Crystal  Symmetry  Case  Functional  Result
MgLi₂F₄  #91  -  r2SCAN  magnetization M 0.00 μ_B/atom
Al₄Sc₃Y₂Ca₃  #123  -  r2SCAN  maximum magnetic moment on an individual atom 0.06 μB; magnetization 0.03 T; magnitude of the spin polarisation P at the Fermi energy 4 %; energy advantage of parallel spin alignment over the best alternative arrangement 6.9 meV per magnetic atom
sodium metaantimonate  #221  -  r2SCAN  E_form -1.67 eV/atom
ScCN₂H(CN₂)  #8  -  r2SCAN  E_form -0.55 eV/atom
HfPtSi  F-43m  temperature: 300  Boltzmann equation in PET-MAD, on a structure that the potential relaxed and DFT didn't  mean LTC at 300 K (phonon Boltzmann equation, machine-learned force field) 29.07 W m-1 K-1; lattice thermal conductivity along the most conductive direction at 300 K from the Boltzmann transport equation with a machine-learned potential 29.07 W m-1 K-1; LTC in the most thermally resistive direction at 300 K from the phonon Boltzmann equation with MLIP force constants 29.07 W m-1 K-1; ratio of largest to smallest principal lattice thermal conductivity at 300 K from the phonon Boltzmann equation with a machine-learnt potential 1.00; mean lattice contribution to the thermal conductivity at 300 K with all elements monoisotopic (Boltzmann equation, machine-learnt potential) 30.33 W m-1 K-1; mean ratio of phonon linewidth to phonon frequency at 300 K from the Boltzmann equation with MLIP force constants 0.2 %
ReMoCsO₇  #146  -  r2SCAN  calculated density 4.46 g/cm^3; formation energy ΔE_cp relative to the most competing phases 99 meV per atom; cohesive energy 5.34 eV/atom
KScTe2  R-3m  -  r2SCAN  average electron effective mass 0.73 m_e
CdTi(BO3)2  P312  -  r2SCAN  E_form -2.53 eV/atom
ZnRu  #129  -  anisotropic Eliashberg theory in r²SCAN  anisotropic Eliashberg T_c (r2SCAN) 0.2 K
cubic antiperovskite lithium oxide chloride  -  -  r2SCAN  calculated electronic band gap 5.61 eV
PtSbSe  #198  -  PBEsol  clean-limit coherence length 716 nm; electron–phonon coupling constant times mean square phonon energy 99 meV²; London magnetic penetration depth of the defect-free crystal 69 nm; logarithmically averaged phonon energy ħω_log 11.7 meV
R-31  #4  -  HSE06  calculated electronic band gap 7.70 eV
NbMg₂N₃  #8  -  r2SCAN  calculated density 4.82 g/cm^3; formation energy ΔE_cp relative to the most competing phases 21 meV per atom; cohesive energy 5.26 eV/atom
ZrP₂S₆  #84  -  an optimally tuned hybrid (PBE-based, with a spin-orbit correction)  calculated band gap indirectness (E_dir − E_g) from the optimally tuned hybrid 0.26 eV
A15 Nb₃Sb  -  spin-restricted  r2SCAN  E_form -0.36 eV/atom
IrBaAs  #198  -  r2SCAN  volume 25.0 Å3/atom